Within DFT-PBE, cubic MgAl<sub>2</sub> in Fd-3m, No. 227 (-0.75% (001) biaxial strain) is found to have a lowest zone-centre optic mode frequency (negative when imaginary) of 113.7 cm⁻¹. hexagonal-diamond Ge in P63/mmc (+1% uniaxial strain along [11-20], other dimensions held) was studied in PET-MAD-S 1.6 (machine-learned potential), where its lowest zone-centre optic mode frequency (negative when imaginary) equals 60.42 cm⁻¹. orthorhombic SnWO<sub>5</sub> in Pmm2, No. 25 was studied in CHGNet 0.3.0 (machine-learned potential) (remark: doubtful), where its lowest zone-centre optic mode frequency (negative when imaginary) equals 42.58 cm⁻¹. Within DFT (LDA), Ca6SnBiN2 in Fm-3m is found to have a lowest zone-centre optic mode frequency (negative when imaginary) of 82.58 cm⁻¹. Within MACE-MPA-0 (machine-learned potential), AgCuNiSn in F-43m is found to have a lowest zone-centre optic mode frequency (negative when imaginary) of 95.87 cm⁻¹. Within PET-OMat-S (machine-learned potential), monoclinic Sn<sub>3</sub>Si<sub>5</sub>Ge<sub>8</sub> in Cm, No. 8 (ordered Cm structure with 50% unlike-atom pairs) is found to have a lowest zone-centre optic mode frequency (negative when imaginary) of 44.81 cm⁻¹. Within SevenNet-l3i5 (machine-learned potential), Mg4AsI5 in P-62m is found to have a lowest zone-centre optic mode frequency (negative when imaginary) of -129.2 cm⁻¹. trigonal GaCuS<sub>2</sub> in P3m1, No. 156 was studied in WC, where its lowest zone-centre optic mode frequency (negative when imaginary) equals 58.57 cm⁻¹. rhombohedral La<sub>2</sub>LuAlO<sub>6</sub> in R-3, No. 148 was studied in DFT (LDA), where its lowest zone-centre optic mode frequency (negative when imaginary) equals 49.56 cm⁻¹, its one-third of the trace of the high-frequency dielectric tensor equals 4.839, its directionally averaged long-wavelength refractive index equals 2.200 and its extraordinary minus ordinary refractive index equals -0.099. Within DFT-PBEsol, cubic Cs<sub>2</sub>CuYBr<sub>6</sub> in Fm-3m, No. 225 is found to have a lowest zone-centre optic mode frequency (negative when imaginary) of 21.37 cm⁻¹. Within MACE-MPA-0 (machine-learned potential), monoclinic Zr<sub>3</sub>GeO<sub>8</sub> in C2/m, No. 12 is found to have a lowest zone-centre optic mode frequency (negative when imaginary) of 44.65 cm⁻¹. hexagonal InTe in P6<sub>3</sub>/mmc, No. 194 (-3.6% (0001) biaxial strain) was studied in PET-MAD-S 1.6+D3(BJ) (machine-learned potential), where its lowest zone-centre optic mode frequency (negative when imaginary) equals 16.20 cm⁻¹.